First-principles data

We ran r2SCAN+U+rVV10 on the (20-1) surface of VF4 in P21/c (ending in F over F, F, V and F) and found that its outward relaxation of surface F atoms relative to the slab center is 0.05 Å.

We ran r2SCAN+U on the (010) triclinic AgFeO$_{7}$V$_{2}$ surface in #2 (terminated by O over AgFeO$_{2}$, O and O) and found that its outward relaxation of surface O atoms relative to the slab center is -0.14 Å.

When the (010) triclinic NiO$_{8}$P$_{2}$SrZn surface in #2 (terminated by Zn over O, O, O, P and O) is calculated with r2SCAN+U, the outward relaxation of surface Zn atoms relative to the slab center is -0.74 Å.

We ran r²SCAN on the (100) eta-N$_{3}$Ta$_{2}$ surface (terminated by N over Ta and N) and found that its outward relaxation of surface N atoms relative to the slab center is 0.49 Å.